ScMn2Ga4 [I4/mmm] by MACE-MPA-0 (machine-learned potential) (remark: without LO-TO splitting) -> highest zone-center phonon frequency 277 cm⁻¹
La2NiO6V [R-3, #148] by CHGNet 0.3.0 (machine-learned potential) (remark: not the ground state; without LO-TO splitting) -> highest zone-center phonon frequency 565 cm⁻¹
AgMnS2 [R3m, #160] by SevenNet-l3i5 (machine-learned potential) (remark: without LO-TO splitting) -> highest zone-center phonon frequency 287 cm⁻¹
ClNdS [P4/nmm, #129] by SevenNet-0 (machine-learned potential) (remark: without LO-TO splitting) -> highest zone-center phonon frequency 280 cm⁻¹
C16H22Br6F2Sb2Sn [P-1, #2] by r2SCAN+D3(BJ) (remark: without LO-TO splitting) -> highest zone-center phonon frequency 3208 cm⁻¹
O10P2Pb2U [C2/m, #12] by DFT-PBEsol (remark: without LO-TO splitting) -> highest zone-center phonon frequency 1069 cm⁻¹
Cl6Na2SnZn [R3, #146] by PET-OMat-S (machine-learned potential) (remark: without LO-TO splitting) -> highest zone-center phonon frequency 251 cm⁻¹
MnPd2Sb [Fm-3m, #225], on the lattice of MnNi2Sb by PET-OMat-S (machine-learned potential) (remark: without LO-TO splitting) -> highest zone-center phonon frequency 251 cm⁻¹
AlBa4Sn8TlZn6 [I-42m, #121] by PET-OMat-S (machine-learned potential) (remark: without LO-TO splitting) -> highest zone-center phonon frequency 238 cm⁻¹
Na2TlCl5 [I4mm] by DFT (LDA) (remark: without LO-TO splitting) -> highest zone-center phonon frequency 287 cm⁻¹
Hf5Mo4 [P-3m1, #164] by PET-OMat-S (machine-learned potential) (remark: without LO-TO splitting) -> highest zone-center phonon frequency 207 cm⁻¹
As2Ba4S [Fd-3m, #227] by DFT-PBEsol (remark: without LO-TO splitting) -> highest zone-center phonon frequency 167 cm⁻¹
Ca2MgRh2 [Immm, #71] by hybrid DFT (HSE06) (remark: without LO-TO splitting) -> highest zone-center phonon frequency 301 cm⁻¹
ClPSe [P21/m, #11] by r2SCAN+D3(BJ) (remark: doubtful: it relaxed to a cell whose proportions differ from the given one's by over 8%; without LO-TO splitting) -> highest zone-center phonon frequency 399 cm⁻¹
Mg2TiCd [P4/mmm] by DFT-PBEsol (remark: without LO-TO splitting) -> highest zone-center phonon frequency 296 cm⁻¹
C2H6Cl2SO [P21, #4], at 4 GPa by rVV10 (remark: without LO-TO splitting) -> highest zone-center phonon frequency 3138 cm⁻¹
Au5Hf [Cmmm, #65] by PET-OMat-S (machine-learned potential) (remark: without LO-TO splitting) -> highest zone-center phonon frequency 129 cm⁻¹
CrMo2NNi [P4/mmm, #123] by DFT-PBEsol (remark: without LO-TO splitting) -> highest zone-center phonon frequency 784 cm⁻¹
GaRu4Y4 [C2/m, #12] by DFT-PBEsol (remark: without LO-TO splitting) -> highest zone-center phonon frequency 247 cm⁻¹
BiSb5Te9 [P3m1, #156] by BEEF-vdW (remark: without LO-TO splitting) -> highest zone-center phonon frequency 160 cm⁻¹
Hf4TaN4 [I4/m] by PET-MAD-S 1.6 (machine-learned potential) (remark: without LO-TO splitting) -> highest zone-center phonon frequency 548 cm⁻¹
O8SiSnZr2 [Imm2, #44] by rigid-ion Morse (force field) (remark: without LO-TO splitting) -> highest zone-center phonon frequency 1008 cm⁻¹
AlCoFeGaHf2Ni2 [Pmm2, #25] by SevenNet-0 (machine-learned potential) (remark: without LO-TO splitting) -> highest zone-center phonon frequency 290 cm⁻¹
Cd2Hg2Se5Zn [I-4m2, #119] by Stillinger-Weber (force field) (remark: without LO-TO splitting) -> highest zone-center phonon frequency 306 cm⁻¹